DFT results

Within PBEsol0, Hf3ZrS5Se3 [Cm] is found to have a theoretical widest band gap in the vicinity of the Fermi level of 1.972 eV and a theoretical electronic gap between occupied and empty levels of 1.972 eV.
A neutral indium antisite on the scandium site (In$_\text{Sc}$) (site 3 of 3) in InN$_6$Sc$_5$ [P$\bar{3}$m1, no. 164] (36-atom supercell) was studied in r2SCAN meta-GGA, where its theoretical widest band gap in the vicinity of the Fermi level equals 1.076 eV and its theoretical electronic gap between occupied and empty levels equals 1.076 eV.